First-principles data

With HSE06, we obtain for a two-dimensional structure of CoCl3 in #162 (2 layers) an electron affinity of 4.83 eV. Calculations on the (0 1 0) surface of YAlO3 in #26 (11.3 Å film) with HSE06 yield an electron affinity of 1.86 eV. With HISS, we obtain for the (11-20) surface of CdZn3Se2Te2 in R3m (8.4 Å film) an electron affinity of 3.46 eV. With HSE12s, we obtain for the (11-20) surface of Hf2ZrSiC4 in #156 (7.0 Å film) an electron affinity of 2.43 eV. With PBEsol, we obtain for the (100) surface of Ag2SnTe3 in Cmc21 (20.2 Å film) an electron affinity of 4.42 eV. Calculations on the (1 1 0) surface of tetragonal AgGaS2 (16.0 Å film) with LDA yield an electron affinity of 4.74 eV. With HSE06, we obtain for the (101) surface of BaMg2Bi2 in I4/mmm (8.8 Å film) an electron affinity of 3.33 eV. Calculations on the (11-20) surface of K4CdBi2 in #166 (9.1 Å film) with HSE06 yield an electron affinity of 2.75 eV. With HSE06, we obtain for the (0 1 0) surface of NaO in #71 (9.7 Å film) an electron affinity of 1.69 eV. With HSE06+D3, we obtain for a sheet of InGaSe2 in Imm2 (2 layers) an electron affinity of 4.03 eV. With PBEsol, we obtain for the (0 1 0) surface of La2Se3 in #11 (10.6 Å film) an electron affinity of 4.25 eV. With r²SCAN, we obtain for the (100) surface of Zn2SiO4 in I-42m (9.4 Å film) an electron affinity of 5.05 eV.